Calculated properties

Compound  Space group  System  Method  Remark  Result
epsilon-Fe₅Al₈  -  Au_{Fe} center (12-fold site), 1/10 substitution  GAM  doubtful: it includes the strain energy of another functional's geometry  energy of substitution 1.43 eV
CdI2-type hafnium ditelluride  -  -  rev-vdW-DF2  doubtful  electronic density of states near the Fermi level (within about 0.4 eV) 0.269 states/eV per atom
NaInP  C2/m, #12  Pb_{P} center, 1/12 substitution  r2SCAN+rVV10  -  calculated largest gap near EF 0.448 eV; calculated E_gap (HOMO-LUMO) 0.000 eV
Al₅P₃As₂ (010)  Cm, #8  thickness t = 7.8 Å  WC  -  calculated min. direct gap 1.455 eV
Cu4MnTe4  I-42m  (001) surface, 5.9 Å film  HSE  -  electronic density of states near the Fermi level (within about 0.2 eV) 0.466 states/eV per atom; near-EF spin polarization 17.44 %; maximum site-projected spin moment 4.236 Bohr magnetons
W₂Ru₃Ir₃  Pm, #6  neutral W_{Ir} center (site 1 of 3), 32 atoms per supercell  r²SCAN  -  average outward relaxation of the first-neighbor shell around the defect 0.009 Å; displacement d_max of the most displaced host atom 0.055 Å
La₆RuNi₄Al₃Sn  P6̄m2, #187  -  r²SCAN  -  electronic density of states near the Fermi level (within about 0.4 eV) 0.786 states/eV per atom
Sc₃Pt₂Ag₃  P31m, #157  neutral Va_{Ag} center, 24 atoms per supercell  r²SCAN  -  electronic density of states near the Fermi level (within about 0.4 eV) 0.600 states/eV per atom